Computed values

| crystal | space group | method | result |
|---|---|---|---|
| K₂SnSe₃ | #2 | DFT (PBEsol) | static dielectric constant 8.9 |
| K₂MgH₃F | #71 | PET-MAD-S 1.6 (machine-learned potential) | volume 15.4 Å³ per atom |